DFT results

crystal  space group  method  result
SrFePuO5  C2/c  r2SCAN+U shifted to the HSE06 gap  long-wavelength refractive index 2.07; ε∞ 4.28; refractive index at a wavelength of 589 nm 2.16; double refraction at long wavelengths 0.057; birefringence value (Δn) at λ = 589 nm 0.104; direct absorption onset at α = 1 μm⁻¹ 2.82 eV
VCo7  Fm-3m  r2SCAN  shear modulus 104 GPa; Young's modulus (Y) 262 GPa; Poisson's ratio 0.26; crystallographic density Dx 8.73 g/cm^3; modulus of hydrostatic compression 179 GPa; universal anisotropic index 1.5
HfTi2As2  P4/mbm, tetragonal  r2SCAN  R(450 nm) 44 %; R(550 nm) 49 %; R(633 nm) 55 %; R(650 nm) 55 %
Li3Tm2ScSe6  C2/m, monoclinic  r2SCAN  formation enthalpy -1.91 eV atom⁻¹
Pb2TeI2  P-3m1, trigonal  r2SCAN+rVV10  mh* (ab plane) 0.43 m₀; hole effective mass along the c axis 0.97 m₀
La3GaP  C2/m  r2SCAN+rVV10  La 5d PDOS per atom integrated over occupied states 2.1; La 5d-band center vs. EF (occupied states) -1.56 eV; La 4f PDOS per atom integrated over occupied states 0.1; La 4f-band center vs. EF (occupied states) -1.37 eV; Ga 4s PDOS per atom integrated over occupied states 1.2; Ga 4s-band center vs. EF (occupied states) -5.68 eV
Ag5(BF4)2F4  P-1, triclinic  r2SCAN  average Bader volume per Ag atom 18.1 Å3; average Bader volume per B atom 1.0 Å3; average Bader volume per F atom 13.0 Å3
Hf2Mo2C3  C2/m  r2SCAN  avg. Im ε_inter for λ from 800 to 2500 nm 23